Simulation summary

compound & symmetry & case & functional & remark & result \\
\hline
FeCo2Ni & R3m & - & GGA-PBEsol & - & lattice parameter a 2.460 Å; cell length c 24.25 Å \\
Au$_{3}$Cu & - & (0001)-oriented slab, about 12 Å thick ({0001} on the underlying hexagonal axes), with Zn for the outermost Au & r²SCAN & - & vacuum work function 4.6 eV \\
RbNaZnS$_{2}$(100) slab & C2/c & 10.1 Å film & HSE & - & conduction band minimum below the vacuum level 3.0 eV \\
Mo$_{3}$B$_{2}$ & P4/mbm & $\mathrm{Cr_{Mo}}$ (12-fold site), 1 in 18 & r²SCAN+rVV10 & - & substitution energy 0.0 eV \\
TiCoAl$_{4}$(010) slab & Amm2 & 5.9 Å film & r²SCAN & - & calculated energy band gap 0.0 eV \\
Ga$_{4}$BP$_{5}$(11$\bar{2}$0) slab & R3m & 3.7 Å film & LDA & doubtful: it includes the strain energy of another functional's geometry & surface energy 0.7 J m⁻² \\
MgHf4N5 & I4/m & - & r²SCAN & - & cell volume per atom 11 Å³ per atom \\
Ni$_{3}$Au$_{2}$CuSn$_{6}$(10$\bar{1}$0) slab & P$\bar{3}$1m & 12.2 Å film & r²SCAN & - & mean distance to the closest neighbouring atom 2.584 Å; separation of the film's two opposite outermost atomic planes 10.15 Å; shortest interatomic contact 2.533 Å \\
Nb$_{2}$CSTe & P3m1 & ultrathin sheet, 3 layers & rVV10 & - & cleaving energy 0.6 J m⁻² \\
ScHf$_{2}$Pt$_{2}$ & P4/mbm & neutral $\mathrm{V_{Pt}}$, 30-atom cell, from the pure elements & LDA & doubtful: it includes the strain energy of another functional's geometry & formation energy E$_{f}$ 3.8 eV \\
Hf3Se & Cmcm & (010) surface, 10.2 Å film & GGA-PBEsol & - & surface energy 2.1 J m⁻² \\
beta-magnesium orthosilicate & - & $\mathrm{Mn_{Mg}}$ (site 1 of 3), 1 in 8 & r²SCAN & - & net magnetic moment of the simulation cell (spin only) 5 Bohr magnetons; largest local spin magnetic moment μ$_{spin}$ 4.319 Bohr magnetons \\
RhPt$_{2}$Ga$_{2}$(11$\bar{2}$0) slab & P$\bar{3}$m1 & 8.2 Å film & LDA & - & vacuum work function 5.2 eV \\
vacancy-ordered double perovskite Cs2SnBr6 & Fm-3m & (111) surface, 18.7 Å film & PET-MAD-S 1.6+D3(BJ) (machine-learned potential) & - & surface energy 0.2 J m⁻² \\
TiCoGa2 & Cmcm & (001) surface, 6.2 Å film & r²SCAN & - & calculated energy band gap 0.0 eV \\
Y2Ir3GaSi4 & C222 & Sn substituting for Si (site 3 of 3), 1 in 12 & MACE-MPA-0 (machine-learned potential) & - & substitution energy 0.8 eV \\